Simulation summary

r²SCAN run on Co₂Ir [Cm, monoclinic] finished: bulk modulus = 261 GPa
r²SCAN+D4 run on As₃Se₄ [R3̄m, rhombohedral] finished: volume = 23 Å³/atom
r²SCAN+rVV10 run on antiperovskite Mg₃NSb, neutral V_N finished: change of the net moment by a vacancy = 0.00 μB
r²SCAN run on Co8Rh15TiS32 [R3m] finished: formation energy = -0.7 eV/atom
r²SCAN run on InPaRu₂ [Fm3̄m, cubic] finished: volume = 18 Å³/atom
r²SCAN+U run on Bi₂CoMnO₆ [C2/c, monoclinic] finished: formation energy = -1.5 eV/atom
HSE run on Mo9O26 [P2/c] finished: largest atomic moment = 0.13 μB, magnetisation = 0.02 T
HSEsol run on Ba₁₅O₄₈SnTi₁₂Zr₄ [Cm, monoclinic] finished: computed band gap = 3.1 eV
r²SCAN run on Sb₄Sc₈Te₃ [C2/m, monoclinic], (001)-oriented surface finished: surface energy = 0.5 J/m2
HSE run on PbSnTe₂ [P4/mmm, tetragonal] finished: computed band gap = 0.4 eV
r²SCAN run on BaCu2Se2 [I4/mmm] finished: formation energy = -1.0 eV/atom
r²SCAN+rVV10 run on CdCsLuSe₃ [Cmcm, orthorhombic] finished: computed band gap = 2.7 eV